DFT results

| formula | system | theory | transition-state Rh–Cl bond length for the bond being broken [Å] | modulus of the imaginary harmonic frequency of the transition structure on a rigid slab [1/cm] | net adsorbate charge at the transition state from Bader analysis [e] | ZPE difference between transition state and initial state [eV] |
|---|---|---|---|---|---|---|
| RhCl2(ads) → RhCl(ads) + Cl(ads) on the Rh(100) surface | - | rev-vdW-DF2 | 3.32 | 39 | -0.61 | -0.02 |
| decomposition of RhCl3* to RhCl2* + Cl* over Al/Rh-terminated RhAl(110) in the presence of coadsorbed CH3 (7.9 nm⁻²) | supercell area of 1.01 nm² | rev-vdW-DF2 | 3.05 | 48 | -1.60 | -0.02 |